Formula, Case, Method, Remark, Result
AlN, "vacancy–sulfur defect pair (V(Al)–S(N)), spin state with total moment 2 μB for defect charge 0 and 1 μB for defect charge -1, metastable form of the defect at charge -1", HISS, -, ΔQ (0/-1) 1.23 amu^½ Å; maximum atomic displacement between charge states 0 and -1 0.12 angstrom
cyclo[CH₂CH₂CH₂CH₂CHCH]* → cyclo[CH₂CH₂CH₂CHCHCH]* + H* on the Mo/Si-terminated tetragonal MoSi₂(110) surface, -, harmonic transition-state theory on r²SCAN+rVV10//rev-vdW-DF2, the same calculation in rev-vdW-DF2 missed its lab check on barriers, "log₁₀ of the forward rate constant kf (s⁻¹) at 200 °C 5.2; log₁₀ of the forward rate constant kf (s⁻¹) at 300 °C 6.6; log₁₀ of the forward rate constant kf (s⁻¹) at 400 °C 7.6; log₁₀(k_−1/s⁻¹), reverse step, per site with θ = 1 for each reacting adsorbate, T = 300 °C 9.0; log10 γ at 300 °C, γ = reaction probability per gas-surface collision 0.0"
amorphous In-Ga oxide (In:Ga = 3:1), "Ga atom (neighbours O at 1.82, 1.88 and 1.94 Å; H at 1.55 Å; nearest metal In at 2.75 Å; 1.55 Å from the defect) at interstitial H (charge -1; as H on metal; nearest metals Ga at 1.6 Å, In at 2.3 Å, In at 3.0 Å, Ga at 3.4 Å and In at 3.5 Å)", HSE06 ΔSCF on r²SCAN geometries, "not checked against measurements; a learned potential made the glass; usually not the lowest form at this charge; includes a lasting rearrangement of the glass; without the cell's charged background, about 0.2 eV higher per unit of positive charge", "Ga 2p chemical shift in binding energy, referenced to the average of all Ga sites in the defect-free film -0.24 eV"
α-quartz SiO₂, "lithium–nitrogen defect pair (Liᵢ–N(O)), charge -1, spin 1/2, about C1 symmetry, nucleus: O with 2 Si at 1.61 to 1.63 Å, 3.29 Å from the atom with the most spin", hybrid DFT (HSE06), this charge is never the stable one, ¹⁷O A-tensor eigenvalue of smallest magnitude -14.5 MHz; intermediate-magnitude principal value of the ¹⁷O hyperfine tensor -14.6 MHz; ¹⁷O HFC principal value Aii (greatest in magnitude) -21.3 MHz; core-polarization contribution to the ¹⁷O isotropic hyperfine coupling constant 1.28 MHz